amorphous InGaZnO4 of low density (5.24 g/cm³), O atom (bonded to 3 In and 1 Ga; 3.57 Å from the defect) at interstitial H (charge -1; as a hydroxyl; nearest metals Ga at 2.5 Å, In at 2.6 Å, In at 2.8 Å, In at 2.8 Å and In at 3.1 Å) by LAK on r2SCAN geometries (remark: such values missed their lab check; a learned potential made the glass; metals trap two of the electrons, and in HSE06 such forms are almost never as stable as charge +1) → nuclear quadrupole coupling constant C_Q of ¹⁷O 2.32 MHz